Q: What does PET-OMAD-S (machine-learned potential) give for CuNb₂S₅O [P1] (+1.5% [010] uniaxial strain) (remark: without LO-TO splitting)?
A: The highest-frequency Γ mode without LO–TO splitting is 633 cm^-1.